formula & case & method & remark & result \\
\hline
clean (110) surface of tungsten & HfCl4 adsorbed on a full inhibitor layer of p-toluidine (bound by toluidine → C7H8N* + ½ H2; 2.0 per nm²), less one molecule per cell,, 1.48 nm² cell & optB88-vdW//r2SCAN+rVV10 & not checked against measurements & molecular adsorption energy (negative if bound) -3.23 eV \\
the reaction CH4* → CH3* + H* on Ni/Si-terminated NiSi(111) & - & optB88-vdW//rev-vdW-DF2 & not checked against measurements & reaction energy (each species adsorbed separately) -0.90 eV \\